- 180° domain wall on (010) in ferroelectric orthorhombic Pca2_1 HfO$_2$ with Al substituted for Hf at the wall, with the tetragonal pattern kept and the polar layers in register, charge -1, defect at (0, 0, 0) of the non-polar parent's cell, one defect per 53 Å² of wall, wall moving with oxygen staying in its cation tetrahedron: LDA on r²SCAN+rVV10 geometries (remark: not checked against measurements) total barrier to moving the same area of domain wall with no defect present 0.191 eV